Calculations on ScTaCo4Ga2 in P-6m2, no. 187 with GGA-PBEsol yield an E_form of -0.32 eV per atom.

With r²SCAN, we obtain for Sb3Al5PAs7 in Pm, no. 6 an E_form of -0.21 eV per atom.

Calculations on TaW2 in Fd-3m with BLYP (remark: doubtful: it includes the strain energy of another functional's geometry) yield an E_form of 0.10 eV per atom.

Calculations on ErPt2Zn3 in P6/mmm with PET-OMat-S (machine-learned potential) yield an E_form of -0.73 eV per atom.